DFT results

Q: What does r2SCAN+rVV10 with HSE06 band edges give for cubic VN(100)/cubic CaO(100) (remark: this method failed a lab check: a barrier's change between two metals on one substrate)?
A: The electron barrier is 1.91 eV and the hole barrier is 3.40 eV.

Task: estimate the r2SCAN+rVV10 with HSE06 band edges result for Pd(001) bonded to quartz-structured SiO₂(0001).
Answer: electron barrier 2.75 eV
Experimentally, Pd on SiO2 (amorphous) has a Schottky barrier for electrons of 4.2 eV (film).

Task: estimate the r2SCAN+rVV10 with HSE06 band edges result for P63/mmc Co(10-10) on P4/nmm NdOBr(001) (remark: this method failed a lab check: a barrier's change between two metals on one substrate; 4f levels left out).
Answer: electron barrier 1.42 eV and hole barrier 4.08 eV

Q: What does r2SCAN+rVV10 with HSE06 band edges give for hexagonal LaCu₂(101̄0)/tetragonal MgSb₂O₆(101) (remark: this method failed a lab check: a barrier's change between two metals on one substrate)?
A: The electron barrier is -0.428 eV and the hole barrier is 3.70 eV.

Q: What does r2SCAN+rVV10 with HSE06 band edges give for cubic ScPd₃(100)/cubic NaI(100) (remark: this method failed a lab check: a barrier's change between two metals on one substrate)?
A: The electron barrier is 1.64 eV and the hole barrier is 2.83 eV.

Q: What does r2SCAN+rVV10 with HSE06 band edges give for Fd-3m LaRu2(100) on F-43m ZnS(100), fit 2 (remark: this method failed a lab check: a barrier's change between two metals on one substrate)?
A: The electron barrier is 1.52 eV and the hole barrier is 1.88 eV.

Q: What does r2SCAN+rVV10 with HSE06 band edges give for P63/mmc Co(0001) on Fd-3m Si(111) (remark: this method failed a lab check: a barrier's change between two metals on one substrate)?
A: The electron barrier is 0.450 eV and the hole barrier is 0.666 eV.
In the lab, Co on Si shows a Schottky barrier for electrons of 0.81 eV (single crystal, (111) face, clean cleaved surface, C-V).

Q: What does r2SCAN+rVV10 with HSE06 band edges give for tetragonal Ta₂Si(101)/orthorhombic AlGaN₂(110) [wurtzite (10-10)] (remark: this method failed a lab check: a barrier's change between two metals on one substrate)?
A: The electron barrier is 1.75 eV and the hole barrier is 2.64 eV.

Task: estimate the r2SCAN+rVV10 with HSE06 band edges result for hexagonal Nb₄AlC₃(0001)/cubic MgS(100) (remark: this method failed a lab check: a barrier's change between two metals on one substrate).
Answer: electron barrier 0.459 eV and hole barrier 3.38 eV

Task: estimate the r2SCAN+rVV10 with HSE06 band edges result for Cmcm Pd3S(001) on Pm-3m BaZrO3(110) (remark: this method failed a lab check: a barrier's change between two metals on one substrate).
Answer: electron barrier 1.65 eV and hole barrier 3.03 eV

Task: estimate the r2SCAN+rVV10 with HSE06 band edges result for hexagonal V₂AlC(101̄0)/tetragonal GeO₂(110), lattice match 2 (remark: this method failed a lab check: a barrier's change between two metals on one substrate).
Answer: electron barrier 0.0697 eV and hole barrier 3.68 eV

Task: estimate the r2SCAN+rVV10 with HSE06 band edges result for I41/amd Sn(110) on Fd-3m C(110), fit 3 (remark: this method failed a lab check: a barrier's change between two metals on one substrate).
Answer: electron barrier 4.19 eV and hole barrier 1.12 eV